Calculated properties

Crystal & System & Method & Remark & Solution energy (hexagonal La2O3 consumed, monoclinic HfO2 formed) [eV per La] \\
\hline
free-standing (111) slab of polar orthorhombic (Pca21) HfO2 with 6 cation layers & polar axis c, 1×2 cell, with 2 × (OH⁻ added on the positive face and H⁺ added on the negative face), doped with 2 La for Hf and 1 O vacancy per 90 Å² cell, dopants in the outermost cation layer at the polarization's negative face & PBEsol on r²SCAN+rVV10 geometries & not checked against measurements; includes a lasting rearrangement of the host & -1.013 \\